Relaxed structures from a DFT study of the reaction C3H8(g) → CH(CH3)2* + H* (dissociative adsorption; CH(CH3)2 goes to the In atom and H to the N atom) at two bonded surface atoms (bare In and bare N) on clean InN(10-10)

They can include metastable forms and reference structures, such as a clean host or a free molecule. Learned potentials proposed many of the starting structures, and made any amorphous part.

A slab (C3H24In48N48), relaxed in r2SCAN+rVV10 with the first 48 atoms held:
123
Lattice="14.1508 0 0 0 11.4112 0 0 0 27.5" pbc="T T F"
H 0 5.147 6
H 3.538 5.147 6
H 7.075 5.147 6
H 10.613 5.147 6
H 0 10.852 6
H 3.538 10.852 6
H 7.075 10.852 6
H 10.613 10.852 6
H 0 2.487 6.701
H 3.538 2.487 6.701
H 7.075 2.487 6.701
H 10.613 2.487 6.701
H 0 8.193 6.701
H 3.538 8.193 6.701
H 7.075 8.193 6.701
H 10.613 8.193 6.701
In 0 0 7.658
In 3.538 0 7.658
In 7.075 0 7.658
In 10.613 0 7.658
N 0 2.165 7.658
N 3.538 2.165 7.658
N 7.075 2.165 7.658
N 10.613 2.165 7.658
In 0 5.706 7.658
In 3.538 5.706 7.658
In 7.075 5.706 7.658
In 10.613 5.706 7.658
N 0 7.87 7.658
N 3.538 7.87 7.658
N 7.075 7.87 7.658
N 10.613 7.87 7.658
In 1.769 2.853 8.68
In 5.307 2.853 8.68
In 8.844 2.853 8.68
In 12.382 2.853 8.68
N 1.769 5.018 8.68
N 5.307 5.018 8.68
N 8.844 5.018 8.68
N 12.382 5.018 8.68
In 1.769 8.558 8.68
In 5.307 8.558 8.68
In 8.844 8.558 8.68
In 12.382 8.558 8.68
N 1.769 10.723 8.68
N 5.307 10.723 8.68
N 8.844 10.723 8.68
N 12.382 10.723 8.68
N 1.769 2.13 10.702
N 5.307 2.13 10.702
N 8.844 2.13 10.704
N 12.383 2.13 10.704
In 1.769 5.654 10.737
In 5.307 5.654 10.737
In 8.844 5.655 10.738
In 12.383 5.655 10.738
N 1.768 7.834 10.702
N 5.308 7.835 10.702
N 8.845 7.835 10.703
N 12.382 7.835 10.703
In 1.768 11.363 10.736
In 5.308 11.363 10.736
In 8.844 11.362 10.738
In 12.382 11.362 10.738
In 0.002 2.845 11.699
In 3.538 2.845 11.699
In 7.074 2.845 11.699
In 10.613 2.845 11.696
In 3.538 8.548 11.692
In 0 8.551 11.696
In 7.076 8.551 11.695
In 10.613 8.551 11.696
N 0 4.998 11.768
N 3.538 4.999 11.765
N 7.076 4.998 11.768
N 10.613 4.999 11.768
N 0 10.705 11.769
N 3.538 10.701 11.761
N 7.075 10.705 11.769
N 10.613 10.705 11.769
N 0.001 2.116 13.782
N 3.538 2.119 13.773
N 7.075 2.116 13.782
N 10.613 2.116 13.781
N 0 7.821 13.779
N 3.538 7.82 13.776
N 7.075 7.822 13.779
N 10.613 7.821 13.78
In 0.008 5.665 13.884
In 3.538 5.663 13.88
In 7.068 5.666 13.883
In 10.613 5.666 13.884
In 0.001 11.373 13.885
In 3.538 11.375 13.868
In 7.075 11.373 13.885
In 10.613 11.373 13.885
In 8.843 3.002 14.545
In 12.384 3.002 14.545
In 1.771 8.707 14.539
In 5.305 8.708 14.539
In 8.844 8.706 14.545
In 12.383 8.706 14.544
In 1.77 2.996 14.558
In 5.306 2.996 14.558
N 1.772 5.022 14.835
N 5.304 5.021 14.834
N 8.842 5.022 14.825
N 12.384 5.022 14.826
N 1.774 10.727 14.828
N 5.302 10.728 14.828
N 8.844 10.726 14.829
N 12.383 10.726 14.829
H 2.266 1.387 16.546
H 4.815 1.394 16.545
H 3.533 3.669 16.742
C 2.272 2.047 17.428
C 4.809 2.058 17.425
H 1.371 2.669 17.43
H 5.704 2.689 17.419
C 3.537 2.893 17.518
H 2.186 1.36 18.274
H 4.907 1.376 18.274
H 3.536 3.449 18.458

A slab (C3H24In48N48), relaxed in r2SCAN+rVV10 with the first 48 atoms held:
123
Lattice="14.1508 0 0 0 11.4112 0 0 0 27.5" pbc="T T F"
H 0 5.147 6
H 3.538 5.147 6
H 7.075 5.147 6
H 10.613 5.147 6
H 0 10.852 6
H 3.538 10.852 6
H 7.075 10.852 6
H 10.613 10.852 6
H 0 2.487 6.701
H 3.538 2.487 6.701
H 7.075 2.487 6.701
H 10.613 2.487 6.701
H 0 8.193 6.701
H 3.538 8.193 6.701
H 7.075 8.193 6.701
H 10.613 8.193 6.701
In 0 0 7.658
In 3.538 0 7.658
In 7.075 0 7.658
In 10.613 0 7.658
N 0 2.165 7.658
N 3.538 2.165 7.658
N 7.075 2.165 7.658
N 10.613 2.165 7.658
In 0 5.706 7.658
In 3.538 5.706 7.658
In 7.075 5.706 7.658
In 10.613 5.706 7.658
N 0 7.87 7.658
N 3.538 7.87 7.658
N 7.075 7.87 7.658
N 10.613 7.87 7.658
In 1.769 2.853 8.68
In 5.307 2.853 8.68
In 8.844 2.853 8.68
In 12.382 2.853 8.68
N 1.769 5.018 8.68
N 5.307 5.018 8.68
N 8.844 5.018 8.68
N 12.382 5.018 8.68
In 1.769 8.558 8.68
In 5.307 8.558 8.68
In 8.844 8.558 8.68
In 12.382 8.558 8.68
N 1.769 10.723 8.68
N 5.307 10.723 8.68
N 8.844 10.723 8.68
N 12.382 10.723 8.68
N 1.769 2.13 10.704
N 5.305 2.129 10.701
N 8.846 2.13 10.701
N 12.381 2.131 10.705
In 1.77 5.654 10.738
In 5.306 5.655 10.737
In 8.845 5.655 10.737
In 12.382 5.655 10.738
N 1.768 7.835 10.703
N 5.306 7.835 10.702
N 8.846 7.835 10.702
N 12.382 7.836 10.704
In 1.768 11.362 10.737
In 5.306 11.362 10.736
In 8.845 11.363 10.736
In 12.381 11.362 10.738
In 0 2.845 11.699
In 3.539 2.844 11.699
In 7.075 2.847 11.693
In 10.611 2.845 11.701
In 7.076 8.549 11.693
In 0 8.551 11.696
In 3.537 8.551 11.695
In 10.613 8.552 11.697
N 0.001 4.999 11.768
N 3.538 4.998 11.769
N 7.075 5.001 11.764
N 10.614 4.999 11.768
N 0 10.705 11.769
N 3.537 10.704 11.767
N 7.076 10.701 11.763
N 10.612 10.705 11.77
N -0.001 2.117 13.784
N 3.54 2.116 13.783
N 7.075 2.117 13.76
N 10.609 2.116 13.787
N 0 7.821 13.78
N 3.537 7.818 13.778
N 7.078 7.821 13.777
N 10.611 7.825 13.781
In 0.001 5.665 13.884
In 3.545 5.662 13.886
In 7.078 5.665 13.88
In 10.606 5.668 13.884
In -0.001 11.374 13.885
In 3.538 11.372 13.882
In 7.075 11.376 13.872
In 10.611 11.373 13.887
In 12.379 3.003 14.548
In 1.77 8.706 14.544
In 5.308 8.705 14.537
In 8.842 8.713 14.544
In 12.382 8.706 14.545
In 1.771 3 14.551
In 5.312 2.995 14.554
In 8.835 2.995 14.555
N 1.772 5.021 14.826
N 5.313 5.019 14.833
N 8.844 5.021 14.831
N 12.38 5.024 14.824
N 1.769 10.725 14.828
N 5.309 10.723 14.821
N 8.839 10.734 14.838
N 12.381 10.726 14.828
H 5.821 1.436 16.418
H 8.239 1.457 16.843
H 7.7 3.182 16.905
C 6.163 1.738 17.425
C 7.616 2.19 17.373
H 5.264 3.722 17.457
H 6.091 0.799 17.982
C 5.236 2.786 18.026
H 4.202 2.435 18.052
H 8.033 2.302 18.377
H 5.533 3.021 19.05

A slab (C3H24In48N48), relaxed in r2SCAN+rVV10 with the first 48 atoms held:
123
Lattice="14.1508 0 0 0 11.4112 0 0 0 27.5" pbc="T T F"
H 0 5.147 6
H 3.538 5.147 6
H 7.075 5.147 6
H 10.613 5.147 6
H 0 10.852 6
H 3.538 10.852 6
H 7.075 10.852 6
H 10.613 10.852 6
H 0 2.487 6.701
H 3.538 2.487 6.701
H 7.075 2.487 6.701
H 10.613 2.487 6.701
H 0 8.193 6.701
H 3.538 8.193 6.701
H 7.075 8.193 6.701
H 10.613 8.193 6.701
In 0 0 7.658
In 3.538 0 7.658
In 7.075 0 7.658
In 10.613 0 7.658
N 0 2.165 7.658
N 3.538 2.165 7.658
N 7.075 2.165 7.658
N 10.613 2.165 7.658
In 0 5.706 7.658
In 3.538 5.706 7.658
In 7.075 5.706 7.658
In 10.613 5.706 7.658
N 0 7.87 7.658
N 3.538 7.87 7.658
N 7.075 7.87 7.658
N 10.613 7.87 7.658
In 1.769 2.853 8.68
In 5.307 2.853 8.68
In 8.844 2.853 8.68
In 12.382 2.853 8.68
N 1.769 5.018 8.68
N 5.307 5.018 8.68
N 8.844 5.018 8.68
N 12.382 5.018 8.68
In 1.769 8.558 8.68
In 5.307 8.558 8.68
In 8.844 8.558 8.68
In 12.382 8.558 8.68
N 1.769 10.723 8.68
N 5.307 10.723 8.68
N 8.844 10.723 8.68
N 12.382 10.723 8.68
N 1.769 2.13 10.704
N 5.305 2.129 10.701
N 8.846 2.13 10.701
N 12.381 2.13 10.705
In 1.77 5.655 10.738
In 5.306 5.655 10.737
In 8.845 5.655 10.736
In 12.382 5.655 10.738
N 1.768 7.835 10.703
N 5.306 7.835 10.703
N 8.847 7.835 10.702
N 12.382 7.835 10.704
In 1.769 11.362 10.737
In 5.306 11.361 10.736
In 8.846 11.362 10.736
In 12.381 11.362 10.738
In 0 2.845 11.698
In 3.539 2.844 11.699
In 7.076 2.846 11.692
In 10.611 2.845 11.7
In 7.077 8.548 11.693
In 0 8.551 11.696
In 3.537 8.551 11.695
In 10.614 8.551 11.697
N 0.001 4.999 11.768
N 3.538 4.998 11.768
N 7.076 5 11.764
N 10.614 4.999 11.768
N 0 10.705 11.769
N 3.538 10.705 11.768
N 7.077 10.701 11.764
N 10.612 10.705 11.771
N 0 2.117 13.783
N 3.54 2.116 13.782
N 7.075 2.117 13.761
N 10.61 2.116 13.787
N 0.001 7.822 13.781
N 3.536 7.819 13.778
N 7.08 7.82 13.777
N 10.611 7.823 13.782
In 0.002 5.666 13.883
In 3.546 5.663 13.885
In 7.078 5.664 13.88
In 10.607 5.666 13.885
In 0 11.373 13.886
In 3.539 11.372 13.883
In 7.075 11.375 13.872
In 10.612 11.373 13.887
In 1.772 3.001 14.548
In 12.38 3.004 14.547
In 1.77 8.706 14.546
In 5.308 8.702 14.536
In 8.843 8.712 14.545
In 12.382 8.705 14.546
In 5.311 2.997 14.55
In 8.835 2.994 14.554
N 1.772 5.021 14.826
N 5.313 5.021 14.835
N 8.843 5.018 14.832
N 12.381 5.024 14.824
N 1.77 10.727 14.829
N 5.31 10.72 14.822
N 8.839 10.733 14.837
N 12.382 10.725 14.829
H 5.675 1.472 16.407
H 8.08 1.374 16.881
H 7.632 3.121 16.926
C 6.01 1.764 17.421
C 7.486 2.138 17.396
H 5.226 3.797 17.442
H 5.876 0.831 17.975
H 4.071 2.571 17.987
C 5.125 2.86 18
H 7.883 2.232 18.409
H 5.398 3.067 19.037

A slab (C3H24In48N48), relaxed in r2SCAN+rVV10 with the first 48 atoms held:
123
Lattice="14.1508 0 0 0 11.4112 0 0 0 27.5" pbc="T T F"
H 0 5.147 6
H 3.538 5.147 6
H 7.075 5.147 6
H 10.613 5.147 6
H 0 10.852 6
H 3.538 10.852 6
H 7.075 10.852 6
H 10.613 10.852 6
H 0 2.487 6.701
H 3.538 2.487 6.701
H 7.075 2.487 6.701
H 10.613 2.487 6.701
H 0 8.193 6.701
H 3.538 8.193 6.701
H 7.075 8.193 6.701
H 10.613 8.193 6.701
In 0 0 7.658
In 3.538 0 7.658
In 7.075 0 7.658
In 10.613 0 7.658
N 0 2.165 7.658
N 3.538 2.165 7.658
N 7.075 2.165 7.658
N 10.613 2.165 7.658
In 0 5.706 7.658
In 3.538 5.706 7.658
In 7.075 5.706 7.658
In 10.613 5.706 7.658
N 0 7.87 7.658
N 3.538 7.87 7.658
N 7.075 7.87 7.658
N 10.613 7.87 7.658
In 1.769 2.853 8.68
In 5.307 2.853 8.68
In 8.844 2.853 8.68
In 12.382 2.853 8.68
N 1.769 5.018 8.68
N 5.307 5.018 8.68
N 8.844 5.018 8.68
N 12.382 5.018 8.68
In 1.769 8.558 8.68
In 5.307 8.558 8.68
In 8.844 8.558 8.68
In 12.382 8.558 8.68
N 1.769 10.723 8.68
N 5.307 10.723 8.68
N 8.844 10.723 8.68
N 12.382 10.723 8.68
N 1.783 2.142 10.71
N 5.306 2.126 10.692
N 8.832 2.141 10.707
N 12.381 2.134 10.707
In 1.766 5.649 10.734
In 8.847 5.649 10.734
In 5.306 5.666 10.721
In 12.381 5.652 10.742
N 1.769 7.83 10.702
N 5.306 7.842 10.704
N 8.846 7.829 10.702
N 12.382 7.832 10.704
In 1.768 11.373 10.734
In 5.306 11.363 10.733
In 8.846 11.373 10.733
In 12.382 11.364 10.737
In 0.006 2.842 11.701
In 3.567 2.831 11.734
In 7.048 2.833 11.73
In 10.605 2.842 11.702
In 0 8.55 11.696
In 3.533 8.56 11.69
In 7.081 8.557 11.688
In 10.613 8.551 11.697
N 0.003 4.998 11.775
N 3.55 4.993 11.754
N 7.063 4.994 11.752
N 10.61 4.998 11.776
N 0.001 10.705 11.765
N 3.535 10.709 11.764
N 7.079 10.706 11.759
N 10.612 10.705 11.766
N 0.002 2.117 13.788
N 10.608 2.117 13.79
N 3.577 2.153 13.794
N 7.035 2.153 13.782
In 3.499 5.649 13.819
In 7.115 5.646 13.819
N 0.005 7.817 13.782
N 3.54 7.805 13.774
N 7.075 7.803 13.773
N 10.607 7.815 13.782
In 7.084 -0.001 13.861
In 0.003 5.66 13.893
In 10.606 5.657 13.896
In -0.001 11.371 13.882
In 3.532 11.408 13.872
In 10.614 11.373 13.884
In 1.788 2.979 14.549
In 1.775 8.711 14.538
In 5.309 8.728 14.493
In 8.838 8.712 14.536
In 12.381 8.698 14.543
In 8.818 2.972 14.558
In 12.38 2.998 14.55
N 5.306 4.957 14.743
N 1.778 5.009 14.836
N 8.834 5.004 14.839
N 12.382 5.019 14.832
N 1.775 10.73 14.819
N 5.311 10.735 14.786
N 8.837 10.73 14.817
N 12.382 10.718 14.822
In 5.307 2.763 14.979
H 5.307 5.296 15.708
H 7.069 0.842 16.901
H 4.48 0.322 17.013
C 5.429 2.269 17.111
H 7.602 2.508 17.212
H 3.342 1.637 17.319
C 6.828 1.762 17.443
C 4.354 1.275 17.534
H 5.264 3.224 17.623
H 6.927 1.538 18.513
H 4.403 1.081 18.613

A slab (C3H24In48N48), relaxed in r2SCAN+rVV10 with the first 48 atoms held:
123
Lattice="14.1508 0 0 0 11.4112 0 0 0 27.5" pbc="T T F"
H 0 5.147 6
H 3.538 5.147 6
H 7.075 5.147 6
H 10.613 5.147 6
H 0 10.852 6
H 3.538 10.852 6
H 7.075 10.852 6
H 10.613 10.852 6
H 0 2.487 6.701
H 3.538 2.487 6.701
H 7.075 2.487 6.701
H 10.613 2.487 6.701
H 0 8.193 6.701
H 3.538 8.193 6.701
H 7.075 8.193 6.701
H 10.613 8.193 6.701
In 0 0 7.658
In 3.538 0 7.658
In 7.075 0 7.658
In 10.613 0 7.658
N 0 2.165 7.658
N 3.538 2.165 7.658
N 7.075 2.165 7.658
N 10.613 2.165 7.658
In 0 5.706 7.658
In 3.538 5.706 7.658
In 7.075 5.706 7.658
In 10.613 5.706 7.658
N 0 7.87 7.658
N 3.538 7.87 7.658
N 7.075 7.87 7.658
N 10.613 7.87 7.658
In 1.769 2.853 8.68
In 5.307 2.853 8.68
In 8.844 2.853 8.68
In 12.382 2.853 8.68
N 1.769 5.018 8.68
N 5.307 5.018 8.68
N 8.844 5.018 8.68
N 12.382 5.018 8.68
In 1.769 8.558 8.68
In 5.307 8.558 8.68
In 8.844 8.558 8.68
In 12.382 8.558 8.68
N 1.769 10.723 8.68
N 5.307 10.723 8.68
N 8.844 10.723 8.68
N 12.382 10.723 8.68
N 1.769 2.13 10.702
N 5.307 2.13 10.702
N 8.844 2.13 10.704
N 12.383 2.13 10.704
In 1.769 5.654 10.737
In 5.307 5.654 10.737
In 8.844 5.655 10.738
In 12.382 5.655 10.738
N 1.768 7.835 10.702
N 5.308 7.834 10.702
N 8.845 7.835 10.703
N 12.382 7.835 10.703
In 1.768 11.363 10.736
In 5.308 11.363 10.735
In 8.844 11.362 10.737
In 12.382 11.362 10.737
In 0.002 2.845 11.699
In 3.538 2.845 11.699
In 7.074 2.845 11.699
In 10.613 2.845 11.696
In 3.538 8.548 11.693
In 0 8.551 11.695
In 7.076 8.551 11.696
In 10.613 8.551 11.696
N 0 4.998 11.768
N 3.538 4.999 11.765
N 7.075 4.998 11.768
N 10.613 4.999 11.768
N 0 10.705 11.769
N 3.538 10.701 11.761
N 7.075 10.705 11.769
N 10.613 10.705 11.769
N 0.001 2.116 13.782
N 3.538 2.119 13.773
N 7.075 2.116 13.782
N 10.613 2.116 13.781
N 0 7.822 13.779
N 3.538 7.82 13.776
N 7.075 7.822 13.779
N 10.613 7.821 13.781
In 0.008 5.665 13.884
In 3.538 5.663 13.88
In 7.068 5.666 13.884
In 10.613 5.666 13.884
In 0.001 11.373 13.885
In 3.538 11.375 13.868
In 7.075 11.373 13.885
In 10.613 11.373 13.885
In 8.843 3.002 14.545
In 12.383 3.002 14.545
In 1.771 8.707 14.539
In 5.305 8.708 14.539
In 8.844 8.706 14.545
In 12.383 8.707 14.544
In 1.77 2.996 14.558
In 5.306 2.996 14.558
N 1.771 5.022 14.834
N 5.304 5.021 14.835
N 8.842 5.022 14.825
N 12.385 5.022 14.825
N 1.774 10.727 14.828
N 5.302 10.727 14.828
N 8.844 10.726 14.829
N 12.383 10.726 14.829
H 2.263 1.39 16.548
H 4.811 1.39 16.547
H 3.536 3.671 16.735
C 2.269 2.055 17.427
C 4.807 2.057 17.425
H 1.371 2.682 17.423
H 5.703 2.685 17.417
C 3.537 2.897 17.514
H 2.179 1.374 18.276
H 4.901 1.378 18.276
H 3.538 3.457 18.452

A slab (C3H24In48N48), relaxed in r2SCAN+rVV10 with the first 48 atoms held:
123
Lattice="14.1508 0 0 0 11.4112 0 0 0 27.5" pbc="T T F"
H 0 5.147 6
H 3.538 5.147 6
H 7.075 5.147 6
H 10.613 5.147 6
H 0 10.852 6
H 3.538 10.852 6
H 7.075 10.852 6
H 10.613 10.852 6
H 0 2.487 6.701
H 3.538 2.487 6.701
H 7.075 2.487 6.701
H 10.613 2.487 6.701
H 0 8.193 6.701
H 3.538 8.193 6.701
H 7.075 8.193 6.701
H 10.613 8.193 6.701
In 0 0 7.658
In 3.538 0 7.658
In 7.075 0 7.658
In 10.613 0 7.658
N 0 2.165 7.658
N 3.538 2.165 7.658
N 7.075 2.165 7.658
N 10.613 2.165 7.658
In 0 5.706 7.658
In 3.538 5.706 7.658
In 7.075 5.706 7.658
In 10.613 5.706 7.658
N 0 7.87 7.658
N 3.538 7.87 7.658
N 7.075 7.87 7.658
N 10.613 7.87 7.658
In 1.769 2.853 8.68
In 5.307 2.853 8.68
In 8.844 2.853 8.68
In 12.382 2.853 8.68
N 1.769 5.018 8.68
N 5.307 5.018 8.68
N 8.844 5.018 8.68
N 12.382 5.018 8.68
In 1.769 8.558 8.68
In 5.307 8.558 8.68
In 8.844 8.558 8.68
In 12.382 8.558 8.68
N 1.769 10.723 8.68
N 5.307 10.723 8.68
N 8.844 10.723 8.68
N 12.382 10.723 8.68
N 1.769 2.13 10.704
N 5.305 2.129 10.701
N 8.846 2.13 10.701
N 12.381 2.131 10.705
In 1.77 5.654 10.738
In 5.306 5.655 10.737
In 8.845 5.655 10.737
In 12.382 5.655 10.738
N 1.768 7.835 10.703
N 5.306 7.835 10.702
N 8.846 7.835 10.702
N 12.382 7.835 10.704
In 1.768 11.362 10.737
In 5.306 11.362 10.736
In 8.845 11.363 10.736
In 12.381 11.362 10.738
In 0 2.845 11.699
In 3.539 2.844 11.699
In 7.075 2.847 11.692
In 10.611 2.845 11.701
In 7.076 8.549 11.693
In 0 8.551 11.696
In 3.537 8.551 11.695
In 10.613 8.552 11.697
N 0.001 4.999 11.768
N 3.538 4.998 11.769
N 7.075 5.001 11.764
N 10.614 4.999 11.768
N 0 10.705 11.769
N 3.537 10.704 11.768
N 7.076 10.701 11.763
N 10.612 10.705 11.77
N -0.001 2.117 13.784
N 3.54 2.116 13.784
N 7.075 2.117 13.76
N 10.609 2.116 13.787
N 0 7.821 13.78
N 3.537 7.818 13.778
N 7.078 7.821 13.777
N 10.611 7.824 13.781
In 0.001 5.666 13.884
In 3.545 5.662 13.886
In 7.078 5.665 13.88
In 10.606 5.667 13.884
In -0.001 11.373 13.885
In 3.538 11.372 13.883
In 7.076 11.376 13.872
In 10.611 11.373 13.887
In 12.379 3.003 14.548
In 1.77 8.706 14.544
In 5.308 8.704 14.537
In 8.842 8.713 14.544
In 12.382 8.706 14.545
In 1.771 3 14.55
In 5.312 2.996 14.554
In 8.835 2.995 14.554
N 1.771 5.021 14.826
N 5.313 5.02 14.833
N 8.844 5.021 14.831
N 12.38 5.024 14.824
N 1.769 10.725 14.828
N 5.309 10.723 14.822
N 8.839 10.733 14.838
N 12.381 10.726 14.829
H 5.851 1.428 16.418
H 8.27 1.434 16.831
H 7.74 3.161 16.907
C 6.198 1.723 17.425
C 7.654 2.167 17.368
H 5.313 3.714 17.466
H 6.123 0.784 17.98
C 5.28 2.777 18.032
H 4.244 2.433 18.06
H 8.076 2.271 18.37
H 5.582 3.006 19.056

A slab (C3H24In48N48), relaxed in r2SCAN+rVV10 with the first 48 atoms held:
123
Lattice="14.1508 0 0 0 11.4112 0 0 0 27.5" pbc="T T F"
H 0 5.147 6
H 3.538 5.147 6
H 7.075 5.147 6
H 10.613 5.147 6
H 0 10.852 6
H 3.538 10.852 6
H 7.075 10.852 6
H 10.613 10.852 6
H 0 2.487 6.701
H 3.538 2.487 6.701
H 7.075 2.487 6.701
H 10.613 2.487 6.701
H 0 8.193 6.701
H 3.538 8.193 6.701
H 7.075 8.193 6.701
H 10.613 8.193 6.701
In 0 0 7.658
In 3.538 0 7.658
In 7.075 0 7.658
In 10.613 0 7.658
N 0 2.165 7.658
N 3.538 2.165 7.658
N 7.075 2.165 7.658
N 10.613 2.165 7.658
In 0 5.706 7.658
In 3.538 5.706 7.658
In 7.075 5.706 7.658
In 10.613 5.706 7.658
N 0 7.87 7.658
N 3.538 7.87 7.658
N 7.075 7.87 7.658
N 10.613 7.87 7.658
In 1.769 2.853 8.68
In 5.307 2.853 8.68
In 8.844 2.853 8.68
In 12.382 2.853 8.68
N 1.769 5.018 8.68
N 5.307 5.018 8.68
N 8.844 5.018 8.68
N 12.382 5.018 8.68
In 1.769 8.558 8.68
In 5.307 8.558 8.68
In 8.844 8.558 8.68
In 12.382 8.558 8.68
N 1.769 10.723 8.68
N 5.307 10.723 8.68
N 8.844 10.723 8.68
N 12.382 10.723 8.68
N 1.768 2.13 10.703
N 5.309 2.129 10.702
N 8.845 2.13 10.704
N 12.381 2.129 10.703
In 1.769 5.656 10.736
In 5.308 5.657 10.736
In 8.844 5.656 10.738
In 12.381 5.657 10.737
N 1.767 7.834 10.701
N 5.307 7.836 10.702
N 8.843 7.835 10.704
N 12.382 7.836 10.703
In 1.769 11.361 10.737
In 5.307 11.36 10.737
In 8.844 11.361 10.738
In 12.383 11.36 10.737
In 3.539 2.843 11.693
In 7.076 2.845 11.697
In 10.614 2.846 11.697
In 14.149 2.845 11.695
In 0.001 8.55 11.698
In 3.536 8.551 11.695
In 7.074 8.551 11.698
In 10.613 8.551 11.697
N 0 4.998 11.767
N 3.539 4.996 11.764
N 7.075 4.999 11.772
N 10.613 4.999 11.77
N 0 10.704 11.768
N 3.538 10.705 11.766
N 7.075 10.705 11.769
N 10.613 10.705 11.768
N 3.543 2.114 13.776
N 7.073 2.117 13.782
N 10.616 2.117 13.782
N 14.147 2.115 13.778
N 0.003 7.823 13.779
N 3.532 7.824 13.765
N 7.074 7.821 13.784
N 10.611 7.822 13.782
In 0.002 5.668 13.879
In 3.537 5.671 13.871
In 7.074 5.667 13.888
In 10.613 5.667 13.886
In 0.006 11.37 13.884
In 3.537 11.369 13.882
In 7.069 11.371 13.885
In 10.616 11.373 13.884
In 1.771 2.993 14.535
In 5.306 3.007 14.545
In 8.845 2.999 14.546
In 12.384 3.005 14.549
In 5.298 8.7 14.546
In 8.842 8.71 14.546
In 12.384 8.704 14.544
In 1.77 8.71 14.562
N 1.772 5.011 14.82
N 5.301 5.028 14.837
N 8.844 5.018 14.828
N 12.385 5.026 14.833
N 1.772 10.734 14.839
N 5.304 10.721 14.831
N 8.844 10.73 14.824
N 12.385 10.724 14.826
H 1.915 7.096 16.251
H 3.79 8.775 16.922
H 4.218 7.044 17.088
C 2.097 7.444 17.287
C 3.559 7.841 17.449
H 1.447 8.303 17.491
H 2.334 5.404 17.942
H 0.664 5.964 17.971
C 1.696 6.262 18.161
H 3.797 8.016 18.5
H 1.799 6.514 19.218
